Computed values

* clean ruthenium (0001) versus OH-terminated amorphous HfO2 (6.7 OH/nm²), initial uptake of (ethylcyclopentadienyl)(pyrrolyl)ruthenium with no inhibitor, precursor at 10 Pa: transition-state theory on rev-vdW-DF2//r2SCAN+rVV10 (no better than guessing on published processes) (remark: this method missed its lab check on sticking probabilities; first steps on ideal surfaces, not a film's selectivity; one patch of a glass that a learned potential made; the limits are for a further step that takes 1 s or no time; this approach missed its lab check on selectivity; uptake on HfO2 may be too high; uptake on Ru(0001) may be too high) lower bound on the orders of magnitude by which uptake is faster on Ru(0001) than on HfO2 at 150 °C 0.0, upper limit of log10 of the uptake rate on Ru(0001) over that on HfO2 at 150 °C 8.2